compound & system & theory & remark & result \\
\hline
surface reaction SiH$_2$Cl$_2$_ad → SiHCl$_2$_ad + H_ad on Si-terminated WSi$_2$(112) (tetragonal phase) in the presence of 12.9 coadsorbed O per nm² & slab area 1.24 × 10⁻¹⁴ cm² per cell & harmonic transition-state theory on optB88-vdW//rev-vdW-DF2 & the same calculation in rev-vdW-DF2 missed its lab check on clean surfaces' barriers; the surface itself rearranges; the barrier may be too high, as the path starts above the reactants' lowest state; the layer rearranges into a higher form than its reference, and a lower one may exist; may include a further rebuilding of the surface & log10 of the forward rate constant in s⁻¹ at 200 °C -9.5; log10 of the forward rate constant in s⁻¹ at 300 °C -5.8; log10 of the forward rate constant in s⁻¹ at 400 °C -3.2; log10 of the reverse reaction rate per site in s⁻¹ at unit coverages and 300 °C -7.4 \\
amorphous multicomponent oxide with In, Ga and Zn cations in a mole ratio of 2:3:1 & Ga atom (bonded to 4 O; to 5 O without the defect; 3.54 Å from the defect) at interstitial H (charge -1; as H on metal; nearest metals Ga at 1.5 Å, Ga at 2.4 Å, Ga at 2.8 Å, Ga at 3.1 Å and Ga at 3.3 Å) & r2SCAN meta-GGA & such values missed their lab check; a learned potential made the glass; usually not the lowest form at this charge; includes a lasting rearrangement of the glass & ⁷¹Ga NMR quadrupolar coupling parameter C_Q 11.9 MHz; EFG tensor asymmetry 0.19 \\
CuAu-I ordered In$_{0.5}$Ga$_{0.5}$As & Ir$_\text{Ga}$ defect, ordered phase of the alloy, minimum-energy defect configuration at each q & DD-r2SCAN & not checked against measurements & relaxation volume of the defect with charge +1, electron chemical potential at the VBM -2.0 Å3; relaxation volume in charge state +1 with the Fermi level at the conduction band minimum 13.9 Å3; rate of change of the formation energy with equibiaxial tensile strain in (001), charge +1, Fermi level at the top of the valence band -54 meV/%; lower limit over orientations of the formation energy vs. tensile strain slope, [100] uniaxial stress in the tetragonal setting, charge +1, Fermi energy at the valence band edge -58 meV/%; max. dE_f/dε over orientations (uniaxial stress ∥ [100], tetragonal cell, tensile ε > 0, q = +1, E$_F$ = E$_{VBM}$) 4 meV/% \\
gaseous CoOF & name: fluorooxocobalt & binary-encounter-Bethe (BEB) theory on G0W0 levels//ωB97X-D3(BJ) & not checked against measurements & maximum total electron-impact ionization cross section 6.23 Å²; energy of the electron-impact ionisation cross-section maximum 115 eV \\